At the MACE-MPA-0 (machine-learned potential) level, Nb2VZn [P4/mmm, no. 123] shows an elastic modulus C44 of 33.63 GPa, an isotropic Poisson ratio (VRH) of 0.386, a longitudinal sound velocity vl (polycrystalline) of 4.915 km s⁻¹, a shear sound speed (polycrystalline) of 2.119 km s⁻¹ and a Debye temperature from elastic constants of 283.1 K.

According to HSE, In2Rh [Fm-3m, no. 225] has an elastic modulus C44 of 31.56 GPa, an isotropic Poisson ratio (VRH) of 0.362, a longitudinal sound velocity vl (polycrystalline) of 4.110 km s⁻¹, a shear sound speed (polycrystalline) of 1.909 km s⁻¹ and a Debye temperature from elastic constants of 232.0 K.

According to MACE-MPA-0 (machine-learned potential), Al2HfO6Zn [R3, no. 146] has an elastic modulus C44 of 70.41 GPa, an isotropic Poisson ratio (VRH) of 0.294, a longitudinal sound velocity vl (polycrystalline) of 6.554 km s⁻¹, a shear sound speed (polycrystalline) of 3.538 km s⁻¹ and a Debye temperature from elastic constants of 545.1 K.

At the PET-OMAD-S (machine-learned potential) level, ClPbTeTl [R3m, no. 160] shows an elastic modulus C44 of 11.48 GPa, an isotropic Poisson ratio (VRH) of 0.348, a longitudinal sound velocity vl (polycrystalline) of 2.362 km s⁻¹, a shear sound speed (polycrystalline) of 1.140 km s⁻¹ and a Debye temperature from elastic constants of 118.9 K.

At the PET-OMat-S (machine-learned potential) level, C6NbTa5 [P-3m1, no. 164] shows an elastic modulus C44 of 212.4 GPa, an isotropic Poisson ratio (VRH) of 0.265, a longitudinal sound velocity vl (polycrystalline) of 6.440 km s⁻¹, a shear sound speed (polycrystalline) of 3.644 km s⁻¹ and a Debye temperature from elastic constants of 538.3 K.

According to PET-MAD-S 1.6 (machine-learned potential), AsPdS4V2 [P-3m1, no. 164] has an elastic modulus C44 of 14.52 GPa, an isotropic Poisson ratio (VRH) of 0.326, a longitudinal sound velocity vl (polycrystalline) of 5.460 km s⁻¹, a shear sound speed (polycrystalline) of 2.774 km s⁻¹ and a Debye temperature from elastic constants of 362.6 K.

At the MACE-MPA-0+D3(BJ) (machine-learned potential) level, CeIN [P4/nmm, no. 129] shows an elastic modulus C44 of 14.66 GPa and an isotropic Poisson ratio (VRH) of 0.203.

At the HSE level, MnNb [Pm-3m, no. 221] shows an elastic modulus C44 of 101.2 GPa, an isotropic Poisson ratio (VRH) of 0.270, a longitudinal sound velocity vl (polycrystalline) of 6.825 km s⁻¹, a shear sound speed (polycrystalline) of 3.832 km s⁻¹ and a Debye temperature from elastic constants of 525.7 K.

At the PET-OMat-S (machine-learned potential) level, As2Ca2SSr2 [I4/mmm, no. 139] shows an elastic modulus C44 of 1.83 GPa and an isotropic Poisson ratio (VRH) of 0.353.

According to DFT-LDA, LaPtSb [F-43m, no. 216] has an elastic modulus C44 of 23.86 GPa, an isotropic Poisson ratio (VRH) of 0.353, a longitudinal sound velocity vl (polycrystalline) of 3.836 km s⁻¹, a shear sound speed (polycrystalline) of 1.829 km s⁻¹ and a Debye temperature from elastic constants of 208.8 K.

At the MACE-MPA-0 (machine-learned potential) level, Cs4CuO2RbSe [P4/mmm, no. 123] shows an elastic modulus C44 of 4.43 GPa, an isotropic Poisson ratio (VRH) of 0.327, a longitudinal sound velocity vl (polycrystalline) of 2.752 km s⁻¹, a shear sound speed (polycrystalline) of 1.395 km s⁻¹ and a Debye temperature from elastic constants of 140.9 K.

According to PET-OMat-S+D3(BJ) (machine-learned potential), AsSeBr [R3m] has an elastic modulus C44 of 1.01 GPa and an isotropic Poisson ratio (VRH) of 0.324.

At the PET-MAD-S 1.6+D3(BJ) (machine-learned potential) level, AgAl2CuSe4 [I-42m, no. 121] shows an elastic modulus C44 of 29.71 GPa, an isotropic Poisson ratio (VRH) of 0.343, a longitudinal sound velocity vl (polycrystalline) of 4.406 km s⁻¹, a shear sound speed (polycrystalline) of 2.156 km s⁻¹ and a Debye temperature from elastic constants of 254.9 K.

According to MACE-MPA-0 (machine-learned potential), CaSb2ZrO6 [R3] has an elastic modulus C44 of 13.67 GPa, an isotropic Poisson ratio (VRH) of 0.303, a longitudinal sound velocity vl (polycrystalline) of 4.066 km s⁻¹, a shear sound speed (polycrystalline) of 2.160 km s⁻¹ and a Debye temperature from elastic constants of 278.3 K.

At the MACE-MPA-0+D3(BJ) (machine-learned potential) level, RbLiMgS2 [I-4m2] shows an elastic modulus C44 of 10.09 GPa, an isotropic Poisson ratio (VRH) of 0.230, a longitudinal sound velocity vl (polycrystalline) of 4.247 km s⁻¹, a shear sound speed (polycrystalline) of 2.514 km s⁻¹ and a Debye temperature from elastic constants of 292.2 K.

According to PET-OMat-S (machine-learned potential), BeCd3Te5Zn [R3m, no. 160] has an elastic modulus C44 of 15.39 GPa, an isotropic Poisson ratio (VRH) of 0.314, a longitudinal sound velocity vl (polycrystalline) of 3.328 km s⁻¹, a shear sound speed (polycrystalline) of 1.733 km s⁻¹ and a Debye temperature from elastic constants of 181.6 K.

According to r²SCAN, PdIn2 [Fm-3m] has an elastic modulus C44 of 28.47 GPa, an isotropic Poisson ratio (VRH) of 0.363, a longitudinal sound velocity vl (polycrystalline) of 3.845 km s⁻¹, a shear sound speed (polycrystalline) of 1.783 km s⁻¹ and a Debye temperature from elastic constants of 213.8 K.

According to GGA-PBEsol, Fr2I6InTl [Fm-3m, no. 225] has an elastic modulus C44 of 2.67 GPa, an isotropic Poisson ratio (VRH) of 0.346, a longitudinal sound velocity vl (polycrystalline) of 2.020 km s⁻¹, a shear sound speed (polycrystalline) of 0.979 km s⁻¹ and a Debye temperature from elastic constants of 91.46 K.

At the GGA-PBEsol level, Cd4HgSe2Te3 [R3m] shows an elastic modulus C44 of 12.25 GPa, an isotropic Poisson ratio (VRH) of 0.356, a longitudinal sound velocity vl (polycrystalline) of 3.194 km s⁻¹, a shear sound speed (polycrystalline) of 1.508 km s⁻¹ and a Debye temperature from elastic constants of 159.5 K.

According to PET-OMAD-S (machine-learned potential), indium phosphate [I41/amd, no. 141] has an elastic modulus C44 of 67.90 GPa, an isotropic Poisson ratio (VRH) of 0.317, a longitudinal sound velocity vl (polycrystalline) of 6.657 km s⁻¹, a shear sound speed (polycrystalline) of 3.449 km s⁻¹ and a Debye temperature from elastic constants of 515.5 K.

At the MACE-MPA-0 (machine-learned potential) level, TlGaAlP3 [P3m1] shows an elastic modulus C44 of 23.39 GPa, an isotropic Poisson ratio (VRH) of 0.332, a longitudinal sound velocity vl (polycrystalline) of 4.953 km s⁻¹, a shear sound speed (polycrystalline) of 2.487 km s⁻¹ and a Debye temperature from elastic constants of 292.4 K.

At the MACE-MPA-0 (machine-learned potential) level, Y2Au2Te [P-6m2] shows an elastic modulus C44 of 16.37 GPa, an isotropic Poisson ratio (VRH) of 0.369, a longitudinal sound velocity vl (polycrystalline) of 3.333 km s⁻¹, a shear sound speed (polycrystalline) of 1.516 km s⁻¹ and a Debye temperature from elastic constants of 169.6 K.

According to PET-OMAD-S (machine-learned potential), CaMgSn [P63mc, no. 186] has an elastic modulus C44 of 33.31 GPa, an isotropic Poisson ratio (VRH) of 0.196, a longitudinal sound velocity vl (polycrystalline) of 4.477 km s⁻¹, a shear sound speed (polycrystalline) of 2.752 km s⁻¹ and a Debye temperature from elastic constants of 305.4 K.

At the DFT-LDA level, Ca2Ru [Fm-3m, no. 225] shows an elastic modulus C44 of 11.50 GPa, an isotropic Poisson ratio (VRH) of 0.321, a longitudinal sound velocity vl (polycrystalline) of 4.220 km s⁻¹, a shear sound speed (polycrystalline) of 2.168 km s⁻¹ and a Debye temperature from elastic constants of 248.2 K.

At the SevenNet-l3i5 (machine-learned potential) level, AgPd2Zr [P4/mmm, no. 123] shows an elastic modulus C44 of 32.91 GPa and an isotropic Poisson ratio (VRH) of 0.420.

At the PET-OMAD-S (machine-learned potential) level, AgBa2IO2 [R-3m, no. 166] shows an elastic modulus C44 of 12.01 GPa, an isotropic Poisson ratio (VRH) of 0.345, a longitudinal sound velocity vl (polycrystalline) of 3.325 km s⁻¹, a shear sound speed (polycrystalline) of 1.617 km s⁻¹ and a Debye temperature from elastic constants of 178.0 K.

According to PET-OMAD-S (machine-learned potential), Al2As7BGa4 [R3m, no. 160] has an elastic modulus C44 of 34.98 GPa, an isotropic Poisson ratio (VRH) of 0.265, an empirically estimated Vickers hardness of 5.926 GPa, a longitudinal sound velocity vl (polycrystalline) of 5.053 km s⁻¹, a shear sound speed (polycrystalline) of 2.858 km s⁻¹ and a Debye temperature from elastic constants of 340.7 K.

At the DFT-LDA level, Au3NbTe4 [P-43m] shows an elastic modulus C44 of 17.16 GPa, an isotropic Poisson ratio (VRH) of 0.266, a longitudinal sound velocity vl (polycrystalline) of 2.646 km s⁻¹, a shear sound speed (polycrystalline) of 1.494 km s⁻¹ and a Debye temperature from elastic constants of 161.8 K.

At the MACE-MPA-0 (machine-learned potential) level, ordered Mg0.25Cd0.5Zn0.25Se [R3m, no. 160] shows an elastic modulus C44 of 13.36 GPa, an isotropic Poisson ratio (VRH) of 0.339, a longitudinal sound velocity vl (polycrystalline) of 3.717 km s⁻¹, a shear sound speed (polycrystalline) of 1.836 km s⁻¹ and a Debye temperature from elastic constants of 202.6 K.

According to PET-OMat-S (machine-learned potential), Au3Nb [P4/mmm, no. 123] has an elastic modulus C44 of 41.49 GPa, an isotropic Poisson ratio (VRH) of 0.385, a longitudinal sound velocity vl (polycrystalline) of 3.523 km s⁻¹, a shear sound speed (polycrystalline) of 1.522 km s⁻¹ and a Debye temperature from elastic constants of 195.7 K.

According to MACE-MPA-0 (machine-learned potential), Na3Se4Ta [I-42m, no. 121] has an elastic modulus C44 of 6.15 GPa, an isotropic Poisson ratio (VRH) of 0.392, a longitudinal sound velocity vl (polycrystalline) of 2.847 km s⁻¹, a shear sound speed (polycrystalline) of 1.198 km s⁻¹ and a Debye temperature from elastic constants of 126.1 K.

According to PET-OMat-S (machine-learned potential), InMgSc2 [P4/mmm, no. 123] has an elastic modulus C44 of 59.19 GPa, an isotropic Poisson ratio (VRH) of 0.255, a longitudinal sound velocity vl (polycrystalline) of 4.986 km s⁻¹, a shear sound speed (polycrystalline) of 2.861 km s⁻¹ and a Debye temperature from elastic constants of 334.9 K.